Computed values

clean Si(001)-(2×1), reaction H2S(g) → SH* + H* (dissociative adsorption) at neighbouring atoms of two dimers in one row (bare Si and bare Si), surface cell area 2.36 nm² | r²SCAN+rVV10 (remark: not checked against measurements) | reactant adsorption energy (negative if bound): -0.67 eV | overall reaction energy, from the separated reactants to the product: -2.50 eV
TiN(100) surface, no adsorbates or surface termination groups, reaction MoCl5 → MoCl4* + Cl* (dissociative adsorption), surface cell area 1.16 nm² | rev-vdW-DF2//r²SCAN+rVV10 (remark: not checked against measurements; its electronic state is in doubt) | reactant adsorption energy (negative if bound): -5.70 eV
amorphous Si3N4 surface bearing 4.3 fluorine atoms and 4.3 NH groups per square nanometer, etch step (*N)3SiF + H2O(g) → (*N)2SiF(OH) + *NH (H2O breaking the Si-N back bond), at the Si atom initially bonded to one F (1.58 Å) and three N (1.73, 1.77, 1.80 Å), 1.80 Å bond cleaved, 1.16 nm² surface cell | RPBE//r²SCAN+rVV10 (remark: not checked against measurements; one patch of a glass that a learned potential made; one site of one small amorphous model; the surface is metastable, as it has a lower form) | E_ads of the reactant (negative if bound): -0.20 eV
hydroxylated (0001) surface of α-quartz SiO2 with 9.7 geminal silanol groups nm⁻², etch step (*O)2SiF2 + HCOOH(g) → (*O)SiF2(OCHO) + *OH (HCOOH breaking the Si-O back bond), surface unit cell of 1.44 nm² | rev-vdW-DF2//r²SCAN+rVV10 (remark: not checked against measurements) | reactant adsorption energy before reaction (negative means binding): -0.71 eV | reaction energy ΔEr from the isolated reactants to the product: 0.73 eV | energy of reaction at the most stable site found, referenced to the separated reactants: 0.18 eV
hydroxylated anatase TiO2(001), with 4.7 terminal OH per nm², reaction OH* + CF3COOH → O2CCF3* + H2O (surface group's replacement), 1.28 nm² cell | rev-vdW-DF2//r²SCAN+rVV10 (remark: not checked against measurements) | reactant adsorption energy (negative if bound): -0.83 eV | overall reaction energy, from separated reactants to separated products: 0.06 eV | reaction energy for the lowest-energy site found, between separated reactants and separated products: -0.04 eV | E_rxn with the gaseous product still adsorbed, relative to the separated reactants: -0.60 eV | E_des of the gaseous product: 0.66 eV
otherwise H-terminated Si(001)-(2×1) with rebonded SB steps, reaction Ge2H6(g) → GeH3* + GeH3* (dissociative adsorption; GeH3 goes to the Ge atom and GeH3 to the Si atom) at two neighbouring rebonded atoms at a step's foot (bare Si and bare Ge), surface cell area 4.73 nm² | r²SCAN+rVV10 (remark: not checked against measurements) | reactant adsorption energy (negative if bound): -0.61 eV | reaction energy for the lowest-energy site found, from separated reactants to product: -2.55 eV
H-terminated Si(001)-(2×1) apart from the reaction site, with one subsurface As atom directly below the reaction site, reaction SiH2Cl2(g) → SiH2Cl* + Cl* (dissociative adsorption) at the two atoms of one dimer (bare Si and bare Si), surface cell area 2.36 nm² | HSE06-D3(BJ)//r²SCAN+rVV10 (remark: not checked against measurements) | reactant adsorption energy (negative if bound): -0.55 eV | overall reaction energy, from the separated reactants to the product: -1.63 eV
LaF3(0001) surface, ligand transfer F* + SiCl4 → Cl* + SiFCl3, which hands Cl to a top La atom (originally bonded to 9 F; already with 2 Cl in place of as many F), surface unit cell of 1.33 nm² | rev-vdW-DF2//r²SCAN+rVV10 (remark: not checked against measurements) | reactant adsorption energy before reaction (negative means binding): -0.51 eV
2×1-reconstructed Ge(001), otherwise H-terminated, reaction PH3(g) → PH2* + H* (dissociative adsorption; PH2 goes to the Ge atom and H to the Sn atom) at the two atoms of one dimer (bare Ge and bare Sn), surface cell area 2.56 nm² | RPBE//r²SCAN+rVV10 (remark: not checked against measurements) | reactant adsorption energy (negative if bound): -0.42 eV | overall reaction energy, from the separated reactants to the product: -0.62 eV
2×1-reconstructed Ge(001), otherwise H-terminated, reaction SiH2Cl2(g) → SiH2Cl* + Cl* (dissociative adsorption) at the two atoms of one dimer (bare Ge and bare Ge), surface cell area 2.56 nm² | HSE06-D3(BJ)//r²SCAN+rVV10 (remark: not checked against measurements) | reactant adsorption energy (negative if bound): -0.58 eV | overall reaction energy, from the separated reactants to the product: -1.78 eV
H-saturated 4H-SiC(11-20), reaction CH3(g) + H* → CH4(g) (abstraction by a radical) at a surface Si atom, surface cell area 1.07 nm² | HSE06-D3(BJ)//r²SCAN+rVV10 (remark: not checked against measurements) | reactant adsorption energy (negative if bound): -0.17 eV | overall reaction energy, from separated reactants to separated products: -0.81 eV | E_rxn with the gaseous product still adsorbed, relative to the separated reactants: -0.98 eV | E_des of the gaseous product: 0.17 eV
otherwise adsorbate-free GaN(10-10) surface, reaction H2(g) + CH3* → H* + CH4(g) (exchange with a surface group; the molecule's H atom bonds to the surface group's C atom, and the rest of the molecule stays on the surface) at a surface Ga atom, with an H-terminated N neighbour, 1.32 nm² supercell | HSE06-D3(BJ)//r²SCAN+rVV10 (remark: not checked against measurements) | reactant adsorption energy (negative if bound): -0.18 eV | overall reaction energy, from separated reactants to separated products: 0.39 eV | E_rxn with the gaseous product still adsorbed, relative to the separated reactants: 0.05 eV | E_des of the gaseous product: 0.34 eV
hydroxylated monoclinic ZrO2(001), with 7.5 bridging OH per nm², etch step *Zr + *OH + HBr(g) → *Zr-Br + H2O(g) (HBr turning OH into H2O), 1.07 nm² supercell | HSE06-D3(BJ)//r²SCAN+rVV10 (remark: not checked against measurements) | E_ads of the reactant (negative if bound): -0.45 eV | energy of the separated products relative to the separated reactants: 0.00 eV | net energy change from separated reactants to separated products at the best site located: -0.16 eV | energy of reaction from infinitely separated reactants to surface-bound products prior to desorption: -1.18 eV | desorption energy of the gas-phase product: 1.18 eV
hydroxylated monoclinic-phase HfO2 (-111), OH site density 2.3 per nm² terminal plus 2.3 per nm² bridging, reaction O-H* + AlMe3 → O-AlMe2* + CH4 (first ligand exchange), surface cell area 1.31 nm² | RPBE//r²SCAN+rVV10 (remark: not checked against measurements) | reactant adsorption energy (negative if bound): -0.23 eV | overall reaction energy, from separated reactants to separated products: -1.90 eV | reaction energy for the lowest-energy site found, between separated reactants and separated products: -2.39 eV | E_rxn with the gaseous product still adsorbed, relative to the separated reactants: -1.81 eV | E_des of the gaseous product: -0.09 eV
amorphous InGaZnO4 with a surface OH concentration of 6.9 per nm², reaction O-SiH2(NHtBu)* + H2O → O-SiH2(OH)* + tBuNH2 (co-reactant's ligand exchange; following O-H* + SiH2(NHtBu)2 → O-SiH2(NHtBu)* + tBuNH2; the grafted Si is bonded to one O of the surface), surface cell area 1.16 nm² | rev-vdW-DF2//r²SCAN+rVV10 (remark: not checked against measurements; one patch of a glass that a learned potential made) | reactant adsorption energy (negative if bound): -0.60 eV | overall reaction energy, from separated reactants to separated products: -0.34 eV | E_rxn with the gaseous product still adsorbed, relative to the separated reactants: -0.82 eV | E_des of the gaseous product: 0.48 eV
Co(0001) clean surface, reaction aniline → NHPh* + H* (dissociative adsorption), surface cell area 0.84 nm² | r²SCAN+rVV10 (remark: not checked against measurements) | reactant adsorption energy (negative if bound): -2.08 eV | overall reaction energy, from the separated reactants to the product: -1.69 eV | reaction energy for the lowest-energy site found, from separated reactants to product: -2.29 eV